Calculated properties

According to TM, AlInNSb [#156] (remark: doubtful: it includes the strain energy of another functional's geometry) has a ΔH_f of 0.03 eV/atom. At the PET-OMat-S (machine-learned potential) level, BaLi2SiSSe3 [#8] shows a ΔH_f of -1.27 eV/atom. According to PET-MAD-S 1.6 (machine-learned potential), W4Hf5 [#139] has a ΔH_f of 0.06 eV/atom. At the PBEsol level, FeMn3B4 [#6] shows a ΔH_f of -0.54 eV/atom.